Computed values

According to r²SCAN, LaIr2As2 [P4/nmm] has a Vzz(La) of 0.31 ×10²¹ V/m², a La quadrupolar coupling magnitude of 1.53 MHz and a highest zero-field quadrupole resonance frequency of the La nuclei of 0.328 MHz. According to r²SCAN, Ti2RuPt [Cmcm] has a Vzz(Pt) of 5.13 ×10²¹ V/m² and an EFG asymmetry parameter η at the Pt site of 0.34. At the r²SCAN level, Ti5Nb2Au [I4/mmm] shows a Vzz(Au) of 0.20 ×10²¹ V/m² and an EFG asymmetry parameter η at the Au site of 0.00. At the r2SCAN+rVV10 level, Ba4AuSe3 [Pmmm] shows a Vzz(Au) of -13.4 ×10²¹ V/m², an EFG asymmetry parameter η at the Au site of 0.52, an Au quadrupolar coupling magnitude of 177 MHz and a highest zero-field quadrupole resonance frequency of the Au nuclei of 92.4 MHz. According to r²SCAN, Hf3PtAl3Si2 [P-62m] has a Vzz(Pt) of -4.36 ×10²¹ V/m² and an EFG asymmetry parameter η at the Pt site of 0.00. At the r²SCAN level, Zr2Ir3Si [R-3m] shows a Vzz(Ir) of -14.6 ×10²¹ V/m² and an EFG asymmetry parameter η at the Ir site of 0.50. According to r²SCAN, Ti3Pt2Si3 [Cmcm] has a Vzz(Pt) of -11.0 ×10²¹ V/m² and an EFG asymmetry parameter η at the Pt site of 0.67. At the r²SCAN level, HfNiRhAu [Pmmm] shows a Vzz(Hf) of -3.13 ×10²¹ V/m², an EFG asymmetry parameter η at the Hf site of 0.49, a Hf quadrupolar coupling magnitude of 255 MHz and a highest zero-field quadrupole resonance frequency of the Hf nuclei of 53.3 MHz. At the r²SCAN level, YIrSi [Pnma] shows a Vzz(Ir) of 13.7 ×10²¹ V/m², an EFG asymmetry parameter η at the Ir site of 0.99, an Ir quadrupolar coupling magnitude of 270 MHz and a highest zero-field quadrupole resonance frequency of the Ir nuclei of 156 MHz. At the r²SCAN level, Mn6FeIr [P4/mmm] shows a Vzz(Ir) of -4.90 ×10²¹ V/m², an EFG asymmetry parameter η at the Ir site of 0.46, an Ir quadrupolar coupling magnitude of 96.8 MHz and a highest zero-field quadrupole resonance frequency of the Ir nuclei of 50.0 MHz. At the r²SCAN level, LaMgPt [Pnma] shows a Vzz(Pt) of -23.7 ×10²¹ V/m² and an EFG asymmetry parameter η at the Pt site of 0.88. At the r2SCAN+rVV10 level, La3SbN [Cmmm] shows a Vzz(Sb) of -2.84 ×10²¹ V/m², an EFG asymmetry parameter η at the Sb site of 0.73, a Sb quadrupolar coupling magnitude of 37.3 MHz, a highest zero-field quadrupole resonance frequency of the Sb nuclei of 10.3 MHz, a Vzz(N) of -1.07 ×10²¹ V/m² and an EFG asymmetry parameter η at the N site of 0.15. According to r²SCAN, La5Ru2Au2 [Cmce] has a Vzz(Au) of 4.70 ×10²¹ V/m² and an EFG asymmetry parameter η at the Au site of 0.68. According to r2SCAN+rVV10, RhIrSb6 [C2/m] has a Vzz(Ir) of -3.49 ×10²¹ V/m², an EFG asymmetry parameter η at the Ir site of 0.07, an Ir quadrupolar coupling magnitude of 68.9 MHz and a highest zero-field quadrupole resonance frequency of the Ir nuclei of 34.5 MHz. At the r²SCAN level, IrAl5 [I4/mcm] shows a Vzz(Ir) of 4.81 ×10²¹ V/m², an EFG asymmetry parameter η at the Ir site of 0.00, an Ir quadrupolar coupling magnitude of 94.8 MHz and a highest zero-field quadrupole resonance frequency of the Ir nuclei of 47.4 MHz. At the r²SCAN level, Ti2AuZn [Pmmm] shows a Vzz(Au) of -17.0 ×10²¹ V/m² and an EFG asymmetry parameter η at the Au site of 0.37. According to r²SCAN, Ca3Ag2Au [Cmmm] has a Vzz(Au) of 2.37 ×10²¹ V/m², an EFG asymmetry parameter η at the Au site of 0.85, an Au quadrupolar coupling magnitude of 31.4 MHz and a highest zero-field quadrupole resonance frequency of the Au nuclei of 17.5 MHz. At the r²SCAN level, SrYSi2 [Amm2] shows a Vzz(Sr) of 0.47 ×10²¹ V/m², an EFG asymmetry parameter η at the Sr site of 0.98, a Sr quadrupolar coupling magnitude of 3.47 MHz, a highest zero-field quadrupole resonance frequency of the Sr nuclei of 0.532 MHz, a Vzz(Y) of -3.64 ×10²¹ V/m² and an EFG asymmetry parameter η at the Y site of 1. According to r²SCAN, ScZr2Ir [Immm] has a Vzz(Ir) of -13.3 ×10²¹ V/m², an EFG asymmetry parameter η at the Ir site of 0.89, an Ir quadrupolar coupling magnitude of 263 MHz and a highest zero-field quadrupole resonance frequency of the Ir nuclei of 148 MHz. According to r²SCAN, TiFeNiPt [Pmmm] has a Vzz(Pt) of 6.99 ×10²¹ V/m² and an EFG asymmetry parameter η at the Pt site of 0.85. According to r²SCAN, IrSbTe [P2_1/c] has a Vzz(Ir) of -6.93 ×10²¹ V/m², an EFG asymmetry parameter η at the Ir site of 0.77, an Ir quadrupolar coupling magnitude of 137 MHz and a highest zero-field quadrupole resonance frequency of the Ir nuclei of 74.8 MHz. At the r²SCAN level, Ba3Ir2Sn4 [C2/m] shows a Vzz(Ir) of 10.9 ×10²¹ V/m², an EFG asymmetry parameter η at the Ir site of 0.05, an Ir quadrupolar coupling magnitude of 215 MHz and a highest zero-field quadrupole resonance frequency of the Ir nuclei of 107 MHz. At the r²SCAN level, La5IrIn2 [Pbam] shows a Vzz(Ir) of 42.6 ×10²¹ V/m², an EFG asymmetry parameter η at the Ir site of 0.24, an Ir quadrupolar coupling magnitude of 841 MHz and a highest zero-field quadrupole resonance frequency of the Ir nuclei of 424 MHz. At the r²SCAN level, Ti6IrSe2 [P-62m] shows a Vzz(Ir) of 36.8 ×10²¹ V/m², an EFG asymmetry parameter η at the Ir site of 0.00, an Ir quadrupolar coupling magnitude of 726 MHz and a highest zero-field quadrupole resonance frequency of the Ir nuclei of 363 MHz. According to r²SCAN, LaScZrIr2 [I-4m2] has a Vzz(Ir) of -26.5 ×10²¹ V/m², an EFG asymmetry parameter η at the Ir site of 0.01, an Ir quadrupolar coupling magnitude of 523 MHz and a highest zero-field quadrupole resonance frequency of the Ir nuclei of 262 MHz. At the r²SCAN level, Ba6RhAg [R-3] shows a Vzz(Ag) of 0.39 ×10²¹ V/m² and an EFG asymmetry parameter η at the Ag site of 0.00. According to r2SCAN+rVV10, C4H10Hg2O6P2 [P2_1/c] has a Vzz(Hg) of -51.5 ×10²¹ V/m², an EFG asymmetry parameter η at the Hg site of 0.08, a Hg quadrupolar coupling magnitude of 482 MHz and a highest zero-field quadrupole resonance frequency of the Hg nuclei of 241 MHz. At the r²SCAN level, NdIrGe2 [Immm] shows a Vzz(Ir) of -16.1 ×10²¹ V/m², an EFG asymmetry parameter η at the Ir site of 0.85, an Ir quadrupolar coupling magnitude of 318 MHz and a highest zero-field quadrupole resonance frequency of the Ir nuclei of 177 MHz. At the r²SCAN level, ZrPtGa [P-62c] shows a Vzz(Zr) of -5.08 ×10²¹ V/m². At the r²SCAN level, Ir2ZrIn [Pmmm] shows a Vzz(In) of -5.35 ×10²¹ V/m². According to r²SCAN, AgAuZn3 [Pnma] has a Vzz(Au) of 5.53 ×10²¹ V/m², an EFG asymmetry parameter η at the Au site of 0.72, an Au quadrupolar coupling magnitude of 73.1 MHz and a highest zero-field quadrupole resonance frequency of the Au nuclei of 39.6 MHz. At the r²SCAN level, Ba2IrPdGe [P4/nmm] shows a Vzz(Ir) of 0.73 ×10²¹ V/m², an EFG asymmetry parameter η at the Ir site of 0.00, an Ir quadrupolar coupling magnitude of 14.5 MHz and a highest zero-field quadrupole resonance frequency of the Ir nuclei of 7.24 MHz.